Crystal & System & Theory & Remark & Core-level Ti 2p3/2 binding energy (from the Fermi level, calibrated to one measured line) [eV] \\
\hline
bare TiN(100) & surface Ti atom (bonded to 5 N, and to N of the adsorbate; 0.1 Å below the adsorbate-free surface's top heavy atom; one of 2 alike) beside the adsorbed product of the step Hf(NMe2)4 → Hf(NMe2)3* + NMe2*, coverage 0.86 per nm² & RPBE ΔSCF on r²SCAN+rVV10 geometries & its lab check passed, but had no case like this; the program warned about the relaxation's electronic state; its calibration, in a metal, may not carry over; the product may have lower forms & 454.69 \\
pristine C54 TiSi2(001) & surface Ti atom (bonded to 8 Si, and to F of the adsorbate; 2.1 Å below the adsorbate-free surface's top heavy atom) beside intact adsorbed MoF6, adsorption density 0.64 nm⁻² & PBEsol ΔSCF on r²SCAN+rVV10 geometries & its lab check passed, but had no case like this; the thin slab distorts; the surface is metastable, as it has a lower form; partly dissociated, with a bond stretched by over 18%; its calibration, in a metal, may not carry over; at best metastable, as a reacted form is lower; a bond of the surface opens & 453.93 \\